Calculated properties

[DFT-LDA] orthorhombic Y2SnGe (Amm2), 3 + 3 superlattice (remark: doubtful: it includes the strain energy of another functional's geometry): energy of formation = -0.9 eV per atom
[DFT (PBEsol)] tetragonal SrCaRh2O2 (P-4m2), 1 + 1 superlattice: energy of formation = -1.3 eV per atom
[DFT-LDA] rhombohedral ZnCdC2N4 (R-3m), 1 + 1 superlattice: energy of formation = -0.1 eV per atom
[HSE06 hybrid DFT] rhombohedral Co4Ag (R-3m) (remark: doubtful: it includes the strain energy of another functional's geometry): energy of formation = 0.1 eV per atom
[MACE-MPA-0 (machine-learned potential)] monoclinic La2TaNbO8 (Cm), 1 + 1 superlattice: energy of formation = -3.3 eV per atom
[DFT (PBEsol)] Pt2Ge2TeSe (P21), 2 + 2 superlattice: energy of formation = -0.5 eV per atom
[r2SCAN meta-GGA] ThSnS3 (P21/m): energy of formation = -1.5 eV per atom
[HSE06 hybrid DFT] TaMoC2 (P-6m2), 1 + 1 superlattice (remark: doubtful: it includes the strain energy of another functional's geometry): energy of formation = -0.2 eV per atom
[DFT (PBEsol)] tetragonal AGS (AgGaS2) (P-4m2): energy of formation = -0.5 eV per atom [experimental value: AgGaS2 (I-42d): formation enthalpy = -302.8 kJ/mol (298 K, EMF)]
[PET-OMAD-S (machine-learned potential)] orthorhombic In2Au4BiSb (Amm2), 1 + 1 superlattice: energy of formation = -0.1 eV per atom
[DFT-LDA] rhombohedral cadmium carbodiimide (CdCN2) (R-3m): energy of formation = -0.1 eV per atom
[r2SCAN meta-GGA] L21 TaCo2Al: energy of formation = -0.5 eV per atom
[DFT-LDA] rhombohedral Li2Lu2Pd2SiGe (R3m), 2 + 2 superlattice (remark: doubtful: it includes the strain energy of another functional's geometry): energy of formation = -0.8 eV per atom
[DFT (PBEsol)] LiCa2CuO4 (P4/mmm): energy of formation = -2.1 eV per atom
[BEEF-vdW] tetragonal CrCoCuIn (P4/nmm), 1 + 1 superlattice: energy of formation = 0.2 eV per atom
[MACE-MPA-0 (machine-learned potential)] monoclinic KSbSTe (P21/m): energy of formation = -0.6 eV per atom